DFT results

crystal & case & theory & remark & ¹⁷O QCC (C_Q) [MHz] \\
\hline
low-density amorphous InGaZnO4 (4.75 g/cm³) & O atom (bonded to 1 In, 1 Ga and 1 Zn; 3.91 Å from the defect) at an O vacancy holding one H (charge +1; as H on metal; the missing O was bonded to 2 In, 1 Ga and 1 Zn; nearest metals Zn at 2.1 Å, Ga at 2.2 Å, In at 2.6 Å, In at 2.7 Å and Ga at 3.3 Å) & LAK on r2SCAN geometries & such values missed their lab check; a learned potential made the glass & 4.47 \\